{"formula": "cubic SrTiO₃ (Pm-3m) with Hf/(Hf+Ti) = 6.25% (1.0×10²¹ cm⁻³)", "case": "periodic array of neutral dopants, at the undoped r2SCAN lattice, no spin-orbit coupling", "xc": "DFT (r2SCAN)", "remark": "not checked against measurements; forms that distort the whole host were lower", "no. of free carriers per dopant (host conduction or valence band)": 0.00}
{"formula": "amorphous Ga-Zn mixed oxide with a molar Ga-to-Zn ratio of 1:5", "case": "O atom (neighbours Zn at 2.00 Å (which has 4 O), Zn at 2.01 Å (4 O), Zn at 2.05 Å (4 O), Zn at 2.06 Å (4 O); 2.86 Å from the defect) at an O vacancy (charge +2; the missing O was bonded to 1 Ga and 3 Zn; nearest metals Zn at 2.2 Å, Zn at 2.4 Å, Zn at 2.8 Å, Ga at 2.9 Å and Ga at 3.1 Å)", "xc": "DFT (r2SCAN)", "remark": "not checked against measurements; a learned potential made the glass; includes a lasting rearrangement of the glass; without the cell's charged background, about 0.2 eV higher per unit of positive charge; with the core hole its sign may differ", "initial-state chemical shift of the O 1s binding energy from its mean in the defect-free film [eV]": 0.30, "initial-state O 1s core-level shift (CLS) from the same atom's binding energy in the pristine structure [eV]": 0.67}
{"formula": "the gas-phase reaction NbCl5(AsH3) → NbCl5 + AsH3", "xc": "a collision-limit estimate on PBE0-D3(BJ)", "remark": "not checked against measurements", "log10 k∞ (s⁻¹), upper bound, 200 °C": 12.1, "log10 k∞ (s⁻¹), upper bound, 300 °C": 13.0}
{"formula": "one nitrogen atom introduced into the amorphous Ir₄₅Ta₅₅ structure", "case": "mean over cells, most stable site half filled in equilibrium with ideal N2 gas", "xc": "RPBE on rescaled r2SCAN geometries", "remark": "not checked against measurements; a learned potential made the glass", "log10 of the gas pressure in bar at 25 °C": -58.5, "log10 of the gas pressure in bar at 100 °C": -44.9, "log10 of the gas pressure in bar at 400 °C": -20.9}
{"formula": "θ-TaN(0001) with 1 ML NH on the bulk-continuation N sites", "case": "reaction N-H* + MoO2Cl2 → N-MoO2Cl* + HCl (first ligand exchange), 0.89 nm² cell", "xc": "r2SCAN+rVV10", "remark": "this method missed its lab check on barriers; a higher saddle may lie on the way; a lower path may exist; a structure isn't fully relaxed; its electronic state is in doubt", "activation energy with respect to the adsorbed reactant [eV]": 1.02, "reverse barrier from the adsorbed products [eV]": 1.66}
{"formula": "Ga₂O₃ with an amorphous structure", "case": "O atom (bonded to 3 Ga; 3.21 Å from the defect) at interstitial H (charge +1; as a hydroxyl; nearest metals Ga at 2.4 Å, Ga at 2.7 Å, Ga at 3.1 Å, Ga at 3.3 Å and Ga at 3.3 Å)", "xc": "DFT (r2SCAN)", "remark": "such values missed their lab check; a learned potential made the glass", "¹⁷O quadrupolar coupling constant C_Q [MHz]": 6.79, "ηQ": 0.24}
{"formula": "SiCl₄(ads) on NbSi₂(10-12) with Si termination and a precoverage of 13.7 Si/nm²", "case": "1.53 nm² cell", "xc": "rev-vdW-DF2", "remark": "the layer has a lower arrangement that the search missed", "net charge of the adsorbed species by Bader analysis [e]": -0.05, "adsorption-induced work function change [eV]": -0.09, "highest adsorbate normal-mode frequency (harmonic approximation) [cm⁻¹]": 592}
{"formula": "N2 Ta1 Ti1", "sg": "#141", "case": "germanium interstitial defect (Geᵢ), an ordered alloy", "xc": "PBEsol on r2SCAN geometries", "remark": "not checked against measurements; it pushes an atom of N off its site", "E_sol(Ge) vs. bulk Ge [eV]": 9.56}
{"formula": "bare tetragonal W2N(001), of the β-Mo2N type", "case": "etch step *NH + HCl(g) → Cl (on 2 W) + *NH-H (HCl splitting its H-Cl bond; once the site has reacted with 1 HCl), 1.46 nm² cell", "xc": "r2SCAN+rVV10", "remark": "not checked against measurements; the product is barely a minimum; the reference surface relaxed to a lower form; the surface is metastable, as it has a lower form", "reaction energy relative to the separated reactants [eV]": -1.28}
{"formula": "the gas-phase abstraction SiH(N(CH3)2)3 + CH3 → Si(N(CH3)2)3 + CH4", "xc": "PBE0-D3(BJ)//ωB97X-D3(BJ)", "remark": "the same calculation in ωB97M-V missed its lab check on activation energies", "enthalpy of activation at 298 K (doublet pathway, from separated reactants) [kJ/mol]": 19.1}
{"formula": "amorphous In-Zn mixed oxide with a molar In-to-Zn ratio of 1:3", "case": "O atom (bonded to 2 In and 2 Zn; 3.15 Å from the defect) (the higher in coupling of 2 such) at an O vacancy holding one H (charge -1; as H on metal; the missing O was bonded to 2 In and 1 Zn; nearest metals Zn at 1.9 Å, In at 2.1 Å, In at 2.2 Å, Zn at 2.6 Å and Zn at 2.9 Å)", "xc": "DFT (r2SCAN)", "remark": "such values missed their lab check; a learned potential made the glass; it may ionize in a larger cell; metals trap two of the electrons, and in HSE06 such forms are almost never as stable as charge +1", "¹⁷O quadrupolar coupling constant C_Q [MHz]": 3.72, "ηQ": 0.25}
{"formula": "In-Ga-Zn oxide (amorphous, 10:1:1 metal atomic ratio)", "case": "O atom (neighbours Zn at 1.92 Å (which has 5 O), In at 2.08 Å (5 O), In at 2.33 Å (6 O), In at 2.34 Å (3 O); 3.54 Å from the defect) at an O vacancy with one H 2.1 Å away (charge -1; as H on metal; the missing O was bonded to 3 In and 1 Zn; the metals nearest to the vacant site are In at 1.6 Å, In at 1.8 Å, Zn at 2.4 Å, In at 2.8 Å and In at 3.5 Å)", "xc": "DFT (r2SCAN)", "remark": "not checked against measurements; a learned potential made the glass; it may ionize in a larger cell; metals trap two of the electrons, and in HSE06 such forms are almost never as stable as charge +1; without the cell's charged background, about 0.2 eV higher per unit of positive charge; with the core hole its sign may differ", "initial-state chemical shift of the O 1s binding energy from its mean in the defect-free film [eV]": -0.23, "initial-state O 1s core-level shift (CLS) from the same atom's binding energy in the pristine structure [eV]": -0.40}